First-principles data

## inward migration of atomic sulfur at the (101̄0) surface of ruthenium, 1.4 S·nm⁻², most stable surface site → most stable 2.15–4.3 Å subsurface site
BEEF-vdW on rescaled rev-vdW-DF2 geometries results
remark: not checked against measurements; the saddle leads to a state with a displaced host atom
overall activation energy (no ZPE): 6.26 eV